Calculated properties

crystal; symmetry; method; result
CuZrNS; R-3m; r2SCAN; "number of electrons in occupied 3p states per S atom 4.9; occupied S 3p band center relative to the valence band maximum -4.31 eV"
Sr2CaIr; Pnma; r2SCAN; "average Sr Bader charge 1.08 e; average Ca Bader charge 0.86 e; average Ir Bader charge -3.03 e"
BaMnO2At; Cmcm; r²SCAN+U+rVV10 shifted to the HSE06 gap; "refractive index in the long-wavelength limit 2.04; high-frequency dielectric constant 4.17; real refractive index (589 nm) 2.11; optical birefringence (λ → ∞) 0.114; birefringence value (Δn) at λ = 589 nm 0.126; V-number 20"
Na2Al2Se3S; C2; r²SCAN+rVV10; theoretical Eg^dir 3.51 eV
Sc4Zn3Ge; R-3m; r2SCAN; "number of electrons in occupied 3d states per Sc atom 2.1; barycentre of the filled part of the Sc 3d band referenced to the Fermi energy -1.73 eV; number of electrons in occupied 3d states per Zn atom 9.9; barycentre of the filled part of the Zn 3d band referenced to the Fermi energy -7.39 eV; number of electrons in occupied 4s states per Ge atom 1.5; barycentre of the filled part of the Ge 4s band referenced to the Fermi energy -9.04 eV"
YMgFe4; F-43m; r2SCAN; "L* value 79; CIELAB red-green coordinate a* 2; CIELAB yellow-blue coordinate b* 3; CIE 1976 a,b chroma 3"
CaLaCuSe2S; Cmcm; r2SCAN; "a-axis electron effective mass 0.45 mₑ; electron m* (∥ c) 1.2 mₑ; electron effective mass along the b axis 1.3 mₑ"
La2YBi3; I4/mmm; r²SCAN+rVV10; "number of electrons in occupied 5d states per La atom 2.0; number of electrons in occupied 4f states per La atom 0.2; barycentre of the filled part of the La 4f band referenced to the Fermi energy -1.26 eV; number of electrons in occupied 4d states per Y atom 1.8; number of electrons in occupied 6s states per Bi atom 1.6; barycentre of the filled part of the Bi 6s band referenced to the Fermi energy -10.39 eV"